Simulation summary

Q: What does B3LYP give for Y₈V₇O₂₈(PO₄) in #82?
A: The magnetization M is 0.00 μ_B/atom.

Task: estimate the PBEsol result for U₅O₄S₅ in #139.
Answer: volume per atom 16.9 Å3/atom

Q: What does r2SCAN give for Ti₂P in #189?
A: The formation energy is -1.15 eV atom⁻¹.

Task: estimate the r2SCAN result for the HfTiAs(110) surface in #139.
Answer: workfunction 3.74 eV

Q: What does r2SCAN give for a Heᵢ center in IrZn₁₅ in #187?
A: The excess volume of the cell with one added He atom over the pristine cell is 37.9 Å^3 and the net cell magnetic moment change ΔM for one added He atom is 0.00 μB.

Q: What does r2SCAN+rVV10 give for Sc₃SbS in #15?
A: The formation energy is -1.29 eV atom⁻¹.

Q: What does r2SCANh give for Ti7Sn16SiO32 in I222?
A: The formation energy is -2.17 eV atom⁻¹.

Task: estimate the r2SCAN result for a neutral V(N) center in Hf₇NbN₈ in #225 (N-rich chemical potentials).
Answer: defect formation energy 3.18 eV

Task: estimate the r2SCAN result for TbInGe2O7 in C2/c.
Answer: crystallographic density D_x 5.89 g/cm³ and E_compound − E_competing phases 21 meV/atom

Q: What does r2SCAN give for BaAg₃F₆ in #65?
A: The formation energy is -2.08 eV atom⁻¹.

Q: What does r2SCAN give for MgIrO4 in P21/c?
A: The bulk modulus is 167 GPa.

Task: estimate the r2SCAN result for TiAl₂Si in #119.
Answer: crystallographic density D_x 3.69 g/cm³, E_compound − E_competing phases 17 meV/atom, cohesive energy per atom 4.55 eV atom⁻¹ and DOS(E_F) 0.22 per eV per atom

Task: estimate the r2SCAN result for a neutral V(N) center in Sr₃P₃N₇ in #13.
Answer: vacancy-induced Δμ_tot 1 μB

Q: What does r2SCAN give for the Au₄Ga₃Sb₃(011̄2) surface in #156?
A: The surface energy per unit area is 0.50 J/m2.

Q: What does r2SCAN give for HfCu₂ in #191?
A: The volume per atom is 14.8 Å3/atom.

Task: estimate the r2SCAN+rVV10 result for the (0001) surface of Sc6IrO12 in R-3 (atoms: as cut).
Answer: E_vac − E_VBM (semilocal DFT) 6.41 eV and electron affinity χ from a semilocal functional 5.56 eV

Task: estimate the HSE06 result for Zn₈NiSc₁₅O₃₂ in #12.
Answer: theoretical E_g 2.41 eV

Q: What does r2SCAN give for Rh₂Si in #140?
A: The modulus of rigidity is 64 GPa and the E is 177 GPa.

Q: What does r2SCAN give for an isolated Pd solute atom in Ta₄Nb₂C₅ in #12?
A: The Pd solution energy E_sol is 2.45 eV, the palladium solution energy E_sol at saturation is 2.77 eV and the volume change per Pd solute atom is 3.9 Å^3.

Task: estimate the r2SCAN result for Ag2HgSiSe4 in I-42m.
Answer: clamped-ion permittivity ε_∞ computed with the r2SCAN functional 9.09

Task: estimate the r2SCAN result for the Pt₇SnSi₂(001) surface in #139.
Answer: workfunction 4.66 eV

Task: estimate the r2SCAN result for the TaPt₄(231) surface in #87.
Answer: surface energy per unit area 2.05 J/m2

Task: estimate the r2SCAN result for the Ca₂Ir(211) surface in #225.
Answer: surface energy per unit area 0.82 J/m2

Task: estimate the r2SCAN result for Ti2Zn2Al in Cmmm.
Answer: volume per atom 15.4 Å3/atom